First-principles data

DD-r²SCANH predicts that α-calcium difluoride (under uniaxial strain of +0.5% in the [111] direction) has a calculated minimum direct band gap of 12.96 eV. As measured, unstrained CaF2 (fluorite, Fm-3m) has a smallest direct gap of 11.7 eV (single crystal, Γ15-Γ1 interband transition, above exciton peak, reflection spectra).